First-principles data

Compound & Symmetry & Case & Theory & Remark & Result \\
\hline
BCl & P42/nmc & at 2 GPa & HSE06+D3 & - & lowest optical phonon frequency at Γ (imaginary shown as negative) 41.73 cm^-1 \\
GaLa$_5$ & Cmmm, #65 & - & PET-OMat-S (machine-learned potential) & - & lowest optical phonon frequency at Γ (imaginary shown as negative) 37.58 cm^-1 \\
AlBNP & Pmm2, #25 & -3% biaxial strain in the (010) plane, other dimensions held & CHGNet 0.3.0 (machine-learned potential) & doubtful: it relaxed to a cell whose proportions differ from the given one's by over 8% & lowest optical phonon frequency at Γ (imaginary shown as negative) 117.8 cm^-1 \\
ZnLiRbF$_6$ & P312, #149 & -1.5% uniaxial strain along [0001] & hybrid DFT (HSE06) & - & lowest optical phonon frequency at Γ (imaginary shown as negative) -442.4 cm^-1 \\
MgAg2GeSe4 & I-4 & -0.8% uniaxial strain along [100] & DFT (r2SCAN) & - & lowest optical phonon frequency at Γ (imaginary shown as negative) 20.20 cm^-1 \\
MgZr3 & I4/mmm & +1.5% biaxial strain in the (001) plane & DFT (LDA) & - & lowest optical phonon frequency at Γ (imaginary shown as negative) 115.4 cm^-1 \\
Ni2PbO4 & Fd-3m & - & HISS & - & lowest optical phonon frequency at Γ (imaginary shown as negative) 112.6 cm^-1 \\
SnZrC$_2$ & P3m1, #156 & - & DFT-PBEsol & - & lowest optical phonon frequency at Γ (imaginary shown as negative) 107.8 cm^-1; mean high-frequency relative permittivity 12.33; orientationally averaged refractive index in the long-wavelength limit 3.511 \\
Ag$_3$Pt & Pm$\bar{3}$m, #221 & +2% biaxial strain in the (111) plane, other dimensions held & EAM (force field) & - & lowest optical phonon frequency at Γ (imaginary shown as negative) 85.79 cm^-1 \\
Ga4B2As3Sb3 & P3m1 & +0.5% biaxial strain in the (0001) plane & MACE-MPA-0 (machine-learned potential) & - & lowest optical phonon frequency at Γ (imaginary shown as negative) 28.93 cm^-1 \\
Zn$_3$CuTe$_4$ & P$\bar{4}$3m, #215 & +2% biaxial strain in the (110) plane, other dimensions held & DFT (r2SCAN) & - & lowest optical phonon frequency at Γ (imaginary shown as negative) 61.04 cm^-1 \\
Al$_2$In$_3$P$_4$Sb & Imm2, #44 & -1.6% uniaxial strain along [100] & SevenNet-0 (machine-learned potential) & - & lowest optical phonon frequency at Γ (imaginary shown as negative) 42.47 cm^-1 \\
AuPdCa$_2$P$_2$ & P$\bar{6}$m2, #187 & - & MACE-MPA-0 (machine-learned potential) & - & lowest optical phonon frequency at Γ (imaginary shown as negative) 62.89 cm^-1 \\
In$_2$Al$_2$PAsSb$_2$ & Fmm2, #42 & +2% uniaxial strain along [100] & hybrid DFT (HSE06) & - & lowest optical phonon frequency at Γ (imaginary shown as negative) 65.38 cm^-1 \\
CaPtWO6 & P312 & - & DFT (r2SCAN) & - & lowest optical phonon frequency at Γ (imaginary shown as negative) 103.4 cm^-1 \\
SnGeSi4 & P3m1 & - & PET-OMAD-S (machine-learned potential) & - & lowest optical phonon frequency at Γ (imaginary shown as negative) 34.25 cm^-1 \\
AsSeCl & C2/m, #12 & at 4 GPa & rVV10 & - & lowest optical phonon frequency at Γ (imaginary shown as negative) 69.72 cm^-1 \\
iron monoaluminide & Imma, #74 & +3% biaxial strain in the (001) plane & DFT-PBEsol & - & lowest optical phonon frequency at Γ (imaginary shown as negative) 156.2 cm^-1 \\
Hg$_4$CdSe$_3$Te$_2$ & Imm2, #44 & - & Stillinger-Weber (force field) & - & lowest optical phonon frequency at Γ (imaginary shown as negative) 33.85 cm^-1 \\
Ta$_3$Mo & Immm, #71 & at 8 GPa & DFT (r2SCAN) & - & lowest optical phonon frequency at Γ (imaginary shown as negative) 136.4 cm^-1 \\
Cd$_2$Tl$_3$Cl$_7$ & I4/mmm, #139 & - & HISS+SOC & - & lowest optical phonon frequency at Γ (imaginary shown as negative) -30.24 cm^-1 \\
TiHfCSb & P6$_3$mc, #186 & - & hybrid DFT (HSE06) & - & lowest optical phonon frequency at Γ (imaginary shown as negative) 69.33 cm^-1 \\
SrBa3S4 & R-3m & on the lattice of SrPb3S4 & DFT (r2SCAN) & - & lowest optical phonon frequency at Γ (imaginary shown as negative) 73.95 cm^-1; mean high-frequency relative permittivity 4.811; orientationally averaged refractive index in the long-wavelength limit 2.193; birefringence n$_∥$ − n$_⊥$ relative to the optic axis 0.005 \\
Li4BaN2 & I41/amd & - & PET-OMAD-S (machine-learned potential) & - & lowest optical phonon frequency at Γ (imaginary shown as negative) 56.99 cm^-1 \\
Au$_2$TiNb$_2$ & I4/mmm, #139 & - & hybrid DFT (HSE06) & - & lowest optical phonon frequency at Γ (imaginary shown as negative) 94.94 cm^-1 \\
ScCoPdIn & F-43m & - & DFT (r2SCAN) & - & lowest optical phonon frequency at Γ (imaginary shown as negative) 139.5 cm^-1 \\
NbAu$_3$Te$_4$ & P$\bar{4}$3m, #215 & - & DFT (r2SCAN) & - & lowest optical phonon frequency at Γ (imaginary shown as negative) 36.10 cm^-1; lattice thermal conductivity at room temperature, averaged over x, y and z 2.580 W m⁻¹ K⁻¹; mean phonon thermal conductivity κ$_{ph}$ at room temperature, excluding phonon-isotope scattering 2.587 W m⁻¹ K⁻¹ \\
Ni$_2$RhTa & P4/mmm, #123 & - & DFT-PBEsol & - & lowest optical phonon frequency at Γ (imaginary shown as negative) 127.9 cm^-1; 300 K lattice-scattering resistivity in the basal plane 9.793 μΩ·cm; phonon resistivity ρ$_{ph}$ parallel to c at room temperature 10.81 μΩ·cm; e-ph coupling constant 0.073; electron mean free path at room temperature 49.51 nm \\
In6GaNAs6 & R3m & - & PET-OMAD-S (machine-learned potential) & - & lowest optical phonon frequency at Γ (imaginary shown as negative) -94.09 cm^-1 \\
Li$_2$RbAs & R$\bar{3}$m, #166 & - & DFT (LDA) & - & lowest optical phonon frequency at Γ (imaginary shown as negative) 47.81 cm^-1 \\
AgCaSI & R$\bar{3}$m, #166 & - & HSE06+D3 & - & lowest optical phonon frequency at Γ (imaginary shown as negative) 32.67 cm^-1 \\
Sc4PAs3 & Cmmm & +3% uniaxial strain along [010] & DFT (r2SCAN) & - & lowest optical phonon frequency at Γ (imaginary shown as negative) 114.4 cm^-1 \\